Computed values

Y3Ge4(001) grown on manganese telluride (0001) was studied in r²SCAN+rVV10, where its closest atomic contact across the interface equals 3.13 angstrom and its dipole potential step across the interface equals -1.57 eV.
Within r²SCAN+rVV10, YNi2(111) grown on ruthenium ditelluride (111) is found to have a closest atomic contact across the interface of 2.44 angstrom and a dipole potential step across the interface of -1.66 eV.
Within r²SCAN+rVV10, tantalum(100) grown on strontium yttrium oxide (001) is found to have a closest atomic contact across the interface of 2.01 angstrom and a dipole potential step across the interface of 1.97 eV.
Within r²SCAN+rVV10, Fm-3m MgO(100) on Ima2 Ba2In2O5(100) is found to have a closest atomic contact across the interface of 1.96 angstrom.
Within r²SCAN+rVV10, Cmcm ScGe(111) on Cmcm SnSe(010) is found to have a closest atomic contact across the interface of 2.80 angstrom and a dipole potential step across the interface of 0.288 eV.
Within r²SCAN+rVV10, holmium monotelluride (100) grown on cubic zirconia(111) is found to have a closest atomic contact across the interface of 2.21 angstrom and a dipole potential step across the interface of 0.188 eV.
platinum(100) grown on tungsten trioxide (001) was studied in r²SCAN+rVV10, where its closest atomic contact across the interface equals 2.01 angstrom and its dipole potential step across the interface equals -0.824 eV.
Within r²SCAN+rVV10, R-3m KErTe2(10-14) on Fd-3m Si(111), fit 4 is found to have a closest atomic contact across the interface of 2.61 angstrom.